AlB3N2AsP in Cm by PET-OMat-S (machine-learned potential) => volume 16 Å³ per atom